H-terminated Si(100)-(2×1) with one H per dimer atom, reaction Si-H* + Si(nPr)Cl3 → Si-Si(nPr)Cl2* + HCl (ligand exchange on a hydrogen-ended surface), cell cross-section 1.18 nm² parallel to the surface; r²SCAN+rVV10 (remark: not checked against measurements); binding energy before reaction (negative if bound): -0.36 eV; reaction energy ΔE, separated reactants → separated products: 0.51 eV; E(adsorbed products) − E(separated reactants), before desorption: 0.30 eV; product desorption energy: 0.21 eV